DFT results

formula & symmetry & case & functional & change in distance of the outermost O atoms from the slab midplane on relaxation [angstrom] \\
\hline
orthorhombic H$_{2}$O$_{5}$Sr$_{3}$V$_{2}$ (001) & Immm & O-terminated, with Sr beneath & r²SCAN & -0.01 \\